According to GW (G₀W₀@LDA), B1 lithium chloride (uniaxially strained by +1% along [111]) has a calculated min. direct gap of 8.922 eV. When unstrained LiCl (rock-salt, Fm-3m) is measured, the band gap is 9.5 eV (approximate). According to GW (G₀W₀@PBE), B1 sodium fluoride ((001) in-plane biaxial strain of +2%) has a calculated min. direct gap of 10.66 eV. In experiments on unstrained NaF (Fm-3m), the band gap is 11.5 eV (approximate). According to LDA, tetragonal perovskite PTO (uniaxially strained by +3% along [110]) has a calculated min. direct gap of 1.666 eV. According to r2SCAN+D3(BJ), trigonal Hf2ZrTiSe8 (P-3m1) ((0001) in-plane biaxial strain of -1.2%) has a calculated min. direct gap of 0.380 eV. At the r2SCAN level, monoclinic RbH2PO4 (P21/c) shows a calculated min. direct gap of 5.993 eV. At the PBE level, HfTi3O8 (C2/m) shows a calculated min. direct gap of 1.936 eV. At the PBE level, rhombohedral HfZr3O8 (R-3m) (at 5 GPa) shows a calculated min. direct gap of 3.764 eV. At the r2SCAN level, tetragonal PbZnTe2 (P-4m2) shows a calculated min. direct gap of 1.621 eV.